DFT results

r2SCAN+rVV10, from the elastic constants run on Be2O7P2 [No. 5] finished: longitudinal sound speed of a polycrystal = 7.17 km/s, shear sound speed of a polycrystal = 4.50 km/s, Debye temperature from the elastic constants = 645 K